| crystal | space group | system | theory | a [angstrom] | unit-cell edge length b [angstrom] | unit cell dimension c [angstrom] | average distance from the impurity site to the 4 nearest atoms [angstrom] | atomic volume change ΔΩ/Ω<sub>0</sub> [%] |
|---|---|---|---|---|---|---|---|---|
| Rb<sub>2</sub>PdF<sub>2</sub>Cl<sub>2</sub> | Pmm2 | barium at the rubidium position (Ba<sub>Rb</sub>) (site 2 of 2), 1 out of 8 | r2SCAN | 3.892 | 6.698 | 6.795 | 2.681 | -1.762 |